[DFT-HSE06] YNi2Ga, thin (11-20)-oriented layer, about 12 Å thick (on the ordered crystal's own axes), with In for the outermost Ga: density of states N(E) averaged over approximately EF ± 0.2 eV = 0.530 states/eV per atom
[r2SCAN+rVV10] Ni4Cu5 (space group I4/mmm, No. 139), (101) surface plane, 9.5 Å film: density of states N(E) averaged over approximately EF ± 0.2 eV = 0.752 states/eV per atom, spin polarisation in the vicinity of the Fermi level = -51.41 %, maximum site-projected spin moment = 0.783 μ_B
[v2-sregTM] ScAuSi (space group P-6m2), (11-20) surface, 8.4 Å film: density of states N(E) averaged over approximately EF ± 0.2 eV = 0.546 states/eV per atom
[DFT-HSE06] Ba2MgAu6Al (space group R-3m, No. 166), (11-20) surface plane, 10.3 Å film: density of states N(E) averaged over approximately EF ± 0.2 eV = 0.338 states/eV per atom
[WC] TaPd (space group P4/nmm, No. 129), (100) surface plane, 4.9 Å film: density of states N(E) averaged over approximately EF ± 0.2 eV = 0.933 states/eV per atom
[DFT-PBEsol] Sc3CoZn2 (space group P4/mmm), (110) surface, 9.0 Å film: density of states N(E) averaged over approximately EF ± 0.2 eV = 0.810 states/eV per atom
[DFT-r2SCAN] Pd (space group R-3m), (0001) surface, 20.4 Å film: density of states N(E) averaged over approximately EF ± 0.2 eV = 2.172 states/eV per atom
[DFT-r2SCAN] TiTaCN (space group R3m, No. 160), (11-20) surface plane, 4.6 Å film: density of states N(E) averaged over approximately EF ± 0.2 eV = 0.455 states/eV per atom
[HISS] Mg4Ag3 (space group I4/mmm, No. 139), (100) surface plane, 6.6 Å film: density of states N(E) averaged over approximately EF ± 0.2 eV = 0.225 states/eV per atom
[r2SCAN+D3(BJ)-ATM] VO2(R): density of states N(E) averaged over approximately EF ± 0.2 eV = 0.449 states/eV per atom, spin polarisation in the vicinity of the Fermi level = 100 %, maximum site-projected spin moment = 0.956 μ_B
[DFT-PBEsol] Hf2MoSi2 (space group P4/mbm, No. 127), (100) surface plane, 6.6 Å film: density of states N(E) averaged over approximately EF ± 0.2 eV = 0.907 states/eV per atom
[DFT-r2SCAN] Ti6AuAs2 (space group P-62m, No. 189): density of states N(E) averaged over approximately EF ± 0.2 eV = 0.646 states/eV per atom
[DFT-PBEsol] NiCu5 (space group C2/m, No. 12), (100) surface plane, 15.0 Å film: density of states N(E) averaged over approximately EF ± 0.2 eV = 0.461 states/eV per atom
[DFT-r2SCAN] RhCoNiAl3 (space group P3m1): density of states N(E) averaged over approximately EF ± 0.2 eV = 0.269 states/eV per atom, spin polarisation in the vicinity of the Fermi level = 44.80 %, maximum site-projected spin moment = 1.135 μ_B
[WC] Ru3CuAl2 (space group P-3m1), (11-20) surface, 8.4 Å film: density of states N(E) averaged over approximately EF ± 0.2 eV = 1.087 states/eV per atom
[DFT-r2SCAN] Ba4Mg5Y, (110) film, about 12 Å thick (on the ordered crystal's own axes): density of states N(E) averaged over approximately EF ± 0.2 eV = 1.108 states/eV per atom
[DFT-HSE06] CaRhSi (space group P4/nmm, No. 129), (100) surface plane, 4.1 Å film: density of states N(E) averaged over approximately EF ± 0.2 eV = 0.770 states/eV per atom
[DFT-r2SCAN] TaVSi (space group Pnma, No. 62), (001) surface plane, 11.8 Å film: density of states N(E) averaged over approximately EF ± 0.2 eV = 0.578 states/eV per atom
[r2SCAN+rVV10] La3FeGa3Ge2 (space group P-62m), (10-10) surface, 12.3 Å film (remark: doubtful): density of states N(E) averaged over approximately EF ± 0.2 eV = 0.252 states/eV per atom
[DFT-r2SCAN] Ti3SnC (space group P4/mbm), (100) surface, 5.9 Å film: density of states N(E) averaged over approximately EF ± 0.2 eV = 1.185 states/eV per atom
[DFT-HSE06] Co2Pt (space group Pnma), (100) surface, 7.7 Å film (remark: doubtful: the cells may be in different spin or electronic states, so their differences needn't come from the stated change): density of states N(E) averaged over approximately EF ± 0.2 eV = 0.252 states/eV per atom, spin polarisation in the vicinity of the Fermi level = -4.23 %, maximum site-projected spin moment = 2.332 μ_B
[optB86b-vdW] LaScTiIr2 (space group I-4m2): density of states N(E) averaged over approximately EF ± 0.2 eV = 0.965 states/eV per atom
[DFT-PBEsol] CoPt (space group P-3m1, No. 164), (10-10) surface plane, 6.9 Å film (remark: doubtful: the cells may differ in a second way, such as a distortion that only some of them made, so their differences needn't come from the stated change): density of states N(E) averaged over approximately EF ± 0.2 eV = 1.210 states/eV per atom, spin polarisation in the vicinity of the Fermi level = -48.61 %, maximum site-projected spin moment = 1.951 μ_B
[DFT-HSE06] Mg6Bi2N (space group Fm-3m, No. 225): density of states N(E) averaged over approximately EF ± 0.2 eV = 0.277 states/eV per atom